compound	symmetry	case	functional	result
B₂BiFeO₆	R3̄, rhombohedral	for T = 300 K	r²SCAN+U	κL along a 5.1 W/(m K); phonon thermal conductivity along b 5.1 W/(m K); κph ∥ c 4.3 W/(m K)
AlCuS₄Zn₂	I4̄2m, tetragonal	for T = 600 K	r2SCAN	κL along a 5.2 W/(m K); phonon thermal conductivity along b 5.2 W/(m K); κph ∥ c 5.3 W/(m K)
F₉Ga₂In	P321, trigonal	for T = 600 K	r2SCAN	κL 2.2 W/(m K); isotopically pure lattice thermal conductivity 2.2 W/(m K); lattice thermal conductivity at a crystallite size of 100 nm 2.0 W/(m K); phonon thermal diffusivity 0.71 mm²/s; CV 3.10 MJ/(m³ K); heat-capacity-weighted anharmonic linewidth-to-frequency ratio in percent 6.5
BaFe₄O₇	P6₃/m, hexagonal	for T = 300 K	r²SCAN+U	κL along a 4.4 W/(m K); phonon thermal conductivity along b 4.4 W/(m K); κph ∥ c 3.7 W/(m K)
FFeO₄Se	C2/c, monoclinic	for T = 300 K	r²SCAN+U	κL 3.8 W/(m K); isotopically pure lattice thermal conductivity 3.8 W/(m K); lattice thermal conductivity at a crystallite size of 100 nm 3.1 W/(m K); phonon thermal diffusivity 1.6 mm²/s; CV 2.39 MJ/(m³ K); heat-capacity-weighted anharmonic linewidth-to-frequency ratio in percent 2.8
PZT 25/75	I4mm, tetragonal	for T = 300 K	r2SCAN	κL along a 2.4 W/(m K); phonon thermal conductivity along b 2.4 W/(m K); κph ∥ c 1.5 W/(m K)
silver metasilicate	P2₁2₁2₁, orthorhombic	for T = 300 K	r2SCAN	κL 1.5 W/(m K); isotopically pure lattice thermal conductivity 1.5 W/(m K); lattice thermal conductivity at a crystallite size of 100 nm 1.3 W/(m K); phonon thermal diffusivity 0.64 mm²/s; CV 2.32 MJ/(m³ K); heat-capacity-weighted anharmonic linewidth-to-frequency ratio in percent 4.4
boron thiophosphate	I222, orthorhombic	for T = 600 K	r²SCAN+rVV10	κL 4.9 W/(m K); isotopically pure lattice thermal conductivity 5.0 W/(m K); lattice thermal conductivity at a crystallite size of 100 nm 4.1 W/(m K); phonon thermal diffusivity 2.8 mm²/s; CV 1.77 MJ/(m³ K); heat-capacity-weighted anharmonic linewidth-to-frequency ratio in percent 4.5